Simulation summary

r2SCAN gives Ca2Pd7Si4 (Pmn21) an average QTAIM charge of Ca of 1.43 e, an average QTAIM charge of Pd of -0.67 e and an average QTAIM charge of Si of 0.46 e.

r2SCAN predicts that Cu3 Ir3 S8 (R-3m, no. 166) has an ε2^inter(0.5 eV) of 44, an ε2^inter(0.75 eV) of 14, an ε2^inter(1 eV) of 11, an ε2^inter(1.25 eV) of 11, an ε2^inter(1.5 eV) of 9.5 and an ε2^inter(2 eV) of 7.3.

r2SCAN gives Mg5Rh2ZnIn2 (P4/mbm) a width of the hyperbolic frequency range of 0.00 eV and a mean imaginary part of the interband dielectric function from 800 to 2500 nm of 43.

r2SCAN predicts that As3 H2 Li1 O9 (P21/c, no. 14) has an E_form of -1.36 eV atom⁻¹.

r2SCAN predicts that La2Ni3PtP4 (P-4m2) has a shortest Ni–P distance of 2.31 Å, a shortest Pt–P distance of 2.44 Å and a shortest La–P distance of 3.06 Å.

r2SCAN gives MoSi2-type TaNi2 an electric field gradient Vzz at Ta of 3.94 ×10²¹ V/m², a quadrupole asymmetry parameter for tantalum of 0.00, a size of the Ta NMR quadrupolar coupling CQ of 302 MHz, a max. NQR freq. (Ta) of 64.7 MHz, an electric field gradient Vzz at Ni of -2.30 ×10²¹ V/m² and a quadrupole asymmetry parameter for nickel of 0.00.

r²SCAN+rVV10 shifted to the HSE06 gap predicts that indium oxide fluoride (Pmmn, no. 59) has a refractive index along the a axis at 589 nm of 1.84, a RI at 589 nm (along b) of 1.87 and a refractive index along the c axis at 589 nm of 1.78.

r2SCAN predicts that Ge1 Sn2 Y1 (P4/mmm, no. 123) has a density of electronic states at εF of 0.49 per eV per atom.